[GGA-PBEsol] ordered Sn₀.₅GeSi₁.₅N₄ (space group Imm2, orthorhombic), substitutional phosphorus impurity at the nitrogen site (P_N) (next to 2 Ge and 2 Si), site fraction 1/16: substitutional energy = 3.4 eV
[GGA-PBEsol] Hf₄C₂SbAs (space group P6̄m2, hexagonal), substitutional zirconium impurity at the hafnium site (Zr_Hf) (site 1 of 2), site fraction 1/16: substitutional energy = -0.1 eV
[r²SCAN] TiNbW₄N₆ (space group Pmm2, orthorhombic), substitutional carbon impurity at the nitrogen site (C_N) (site 1 of 4), site fraction 1/12: substitutional energy = 0.3 eV
[r²SCAN+SOC] alpha-niobium hemicarbide (space group Pnma, orthorhombic), substitutional tungsten impurity at the niobium site (W_Nb) (site 2 of 2), site fraction 1/16: substitutional energy = 0.6 eV
[rVV10] ordered SnS₁.₅Se₀.₂₅Te₀.₂₅ (space group P3m1, trigonal), substitutional aluminum impurity at the tin site (Al_Sn) (site 4 of 4), site fraction 1/16 (remark: doubtful): substitutional energy = -1.0 eV
[rev-vdW-DF2] ordered Sn₀.₆₂₅Ge₀.₃₇₅O (space group Pmm2, orthorhombic), substitutional lead impurity at the tin site (Pb_Sn) (site 4 of 5), site fraction 1/10: substitutional energy = 0.4 eV
[SevenNet-0 (machine-learned potential)] Sc₄AsTe₃ (space group Cmmm, orthorhombic), substitutional antimony impurity at the arsenic site (Sb_As), site fraction 1/4: substitutional energy = 0.7 eV
[optPBE-vdW] MgCu₂SiS₂Se₂ (space group Fmm2, orthorhombic), substitutional indium impurity at the silicon site (In_Si), site fraction 1/4 (remark: doubtful: it includes the strain energy of another functional's geometry): substitutional energy = 0.4 eV